Relaxed structures from a DFT study of the reaction Mo((CH3)3CN)2(N(CH3)2)2* → Mo((CH3)3CN)(N(CH3)2)2* + (CH3)3CN* on Si-terminated tetragonal MoSi2(112) precovered with 2.4 N(CH3)2 per nm²

They can include metastable forms and reference structures, such as a clean host or a free molecule. Learned potentials proposed many of the starting structures, and made any amorphous part.

A slab (C8H24Mo32N4Si80), relaxed in rev-vdW-DF2 with the first 64 atoms held:
148
Lattice="12.8556 0 0 -0.0108 12.8556 0 0 0 27.5" pbc="T T F"
Si 0.033 0.033 6
Si 6.461 0.033 6
Si 3.244 3.247 6
Si 9.672 3.247 6
Si 0.028 6.461 6
Si 6.456 6.461 6
Si 3.239 9.675 6
Si 9.667 9.675 6
Si 4.03 0.817 6.673
Si 10.458 0.817 6.673
Si 0.814 4.031 6.673
Si 7.242 4.031 6.673
Si 4.025 7.245 6.673
Si 10.453 7.245 6.673
Si 0.808 10.459 6.673
Si 7.236 10.459 6.673
Mo 1.63 1.631 7.321
Mo 8.058 1.631 7.321
Mo 4.841 4.845 7.321
Mo 11.269 4.845 7.321
Mo 1.624 8.059 7.321
Mo 8.052 8.059 7.321
Mo 4.836 11.273 7.321
Mo 11.263 11.273 7.321
Si 5.657 2.445 7.968
Si 12.085 2.445 7.968
Si 2.44 5.659 7.968
Si 8.868 5.659 7.968
Si 5.652 8.873 7.968
Si 12.079 8.873 7.968
Si 2.435 12.087 7.968
Si 8.863 12.087 7.968
Si 0.015 0.015 8.641
Si 6.443 0.015 8.641
Si 3.226 3.229 8.641
Si 9.654 3.229 8.641
Si 0.01 6.443 8.641
Si 6.438 6.443 8.641
Si 3.221 9.657 8.641
Si 9.649 9.657 8.641
Mo 4.042 0.829 9.289
Mo 10.47 0.829 9.289
Mo 0.826 4.043 9.289
Mo 7.253 4.043 9.289
Mo 4.037 7.257 9.289
Mo 10.465 7.257 9.289
Mo 0.82 10.471 9.289
Mo 7.248 10.471 9.289
Si 1.642 1.643 9.937
Si 8.069 1.643 9.937
Si 4.853 4.857 9.937
Si 11.281 4.857 9.937
Si 1.636 8.071 9.937
Si 8.064 8.071 9.937
Si 4.847 11.285 9.937
Si 11.275 11.285 9.937
Si 5.639 2.427 10.609
Si 12.066 2.427 10.609
Si 2.422 5.641 10.609
Si 8.85 5.641 10.609
Si 5.633 8.855 10.609
Si 12.061 8.855 10.609
Si 2.417 12.069 10.609
Si 8.845 12.069 10.609
Mo 0.027 0.015 11.248
Mo 6.444 0.017 11.247
Mo 9.658 3.228 11.25
Mo 9.656 9.658 11.249
Mo 3.23 3.237 11.254
Mo 0.015 6.447 11.259
Mo 6.437 6.45 11.259
Mo 3.227 9.662 11.256
Si 4.025 0.809 11.841
Si 4.013 7.247 11.847
Si 0.796 10.457 11.847
Si 7.226 10.455 11.841
Si 10.449 0.814 11.859
Si 0.806 4.026 11.864
Si 7.24 4.027 11.867
Si 10.441 7.245 11.874
Si 1.634 1.632 12.74
Si 4.863 4.827 12.743
Si 11.281 4.833 12.742
Si 8.076 8.047 12.743
Si 1.636 8.056 12.737
Si 4.841 11.265 12.734
Si 11.266 11.285 12.748
Si 8.071 1.629 12.773
Mo 12.061 2.408 13.137
Mo 8.844 5.616 13.146
Mo 8.83 12.055 13.141
Mo 5.627 2.409 13.157
Mo 2.398 5.618 13.172
Mo 5.616 8.832 13.173
Mo 12.045 8.842 13.155
Mo 2.394 12.048 13.173
Si 0.043 0.026 13.824
Si 6.48 0.004 13.839
Si 3.243 3.228 13.835
Si 9.732 3.222 13.833
Si 0.047 6.437 13.835
Si 9.718 9.65 13.846
Si 6.53 6.421 13.861
Si 3.26 9.636 13.856
Si 4.045 0.731 14.3
Si 4.133 7.012 14.3
Si 0.843 10.307 14.315
Si 7.325 10.303 14.294
Si 10.531 0.632 14.478
Si 0.831 3.835 14.504
Si 7.351 3.8 14.491
Si 10.556 6.973 14.498
N 10.518 0.526 16.22
N 7.379 3.722 16.226
N 0.798 3.981 16.236
N 10.51 7.219 16.232
H 8.433 0.229 16.29
H 5.476 2.834 16.339
H 8.407 7.057 16.291
H 11.677 3.262 16.36
H 9.27 4.638 16.434
H 2.754 4.744 16.434
H 12.582 0.867 16.511
H 12.58 7.544 16.491
C 9.318 0.114 16.931
C 9.229 7.522 16.855
H 9.045 8.617 16.887
C 11.716 0.44 17.038
C 6.298 3.137 17.001
C 12.399 3.835 16.96
C 8.51 4.128 17.043
C 1.817 4.678 17.003
C 11.621 7.814 16.956
H 11.558 8.924 16.974
H 11.947 4.822 17.188
H 1.503 5.711 17.258
H 9.361 11.908 17.252
H 11.942 12.244 17.299
H 8.982 3.251 17.529
H 6.643 2.244 17.558
H 5.906 3.864 17.738
H 9.179 0.733 17.837
H 8.187 4.823 17.841
H 12.564 3.305 17.916
H 2.014 4.141 17.949
H 9.205 7.145 17.893
H 11.58 1 17.982
H 11.627 7.454 18.001
